Calculations on ordered Al1.5In0.5O3 (space group Pc) with GGA-PBEsol (remark: doubtful) yield a hole mass (harmonic mean over directions) of 2.451 m_e.

Calculations on a sheet of Al2Ga4Se5S with PW91 yield a calculated band gap of 2.32 eV.